We ran optB88-vdW//rev-vdW-DF2 on the reaction Rh(EtCp)(cod)* → Rh(cod)* + (EtCp)* on Rh(111) precovered with 10.2 H per nm² (1.57 nm² cell, cod: 1,5-cyclooctadiene) (remark: the same calculation in rev-vdW-DF2 missed its lab check on clean surfaces' barriers; the path may rise further; only an estimate, as no saddle converged) and found that its activation barrier from the adsorbed reactant is 0.52 eV. When an H atom (neighbours In at 1.79 Å (which has 4 O), In at 2.20 Å (5 O); nearest O at 2.77 and 2.83 Å) at an O vacancy holding one H (charge +1; as H on metal; the missing O was bonded to 4 In; nearest metals In at 2.1 Å, In at 2.2 Å, In at 2.4 Å, In at 2.8 Å and Zn at 3.7 Å) in amorphous In-Zn-O with In:Zn = 2:1 is calculated with LAK on r2SCAN geometries (remark: such values missed their lab check, which had only other elements; a learned potential made the glass; the structure isn't a minimum in HSE06), the quadrupole coupling C_Q of ²H is 0.067 MHz and the field-gradient asymmetry η is 0.09. We ran B2GP-PLYP-D3(BJ)//ωB97X-D3(BJ) on the gas-phase ion-pair formation e⁻ + Ru(vtms)(CO)4 → Ru(vtms)(CO)3⁻ (rearranged) + CO⁺ + e⁻ (vtms: vinyltrimethylsilane) (remark: not checked against measurements) and found that its thermochemical threshold energy at 0 K is 13.52 eV. When the etch step (*Si)2(*SiBr)SiBr + Cl2(g) → (*Si)2SiBrCl + *SiBrCl (Cl2 breaking the Si-Si dimer bond) on Si(100)-(2×1), with one Br on each dimer atom (1.18 nm² cell) is calculated with HSE06-D3(BJ)//r2SCAN+rVV10 with a ωB97M-V cluster correction (remark: r2SCAN+rVV10 missed its lab check on barriers; a lower path may exist), the activation barrier (from the adsorbed state) is 1.27 eV, the transition-state energy (relative to the separated reactants) is 1.10 eV, the reverse barrier is 2.15 eV and the overall barrier (largest rise from any state to a later one) is 1.27 eV.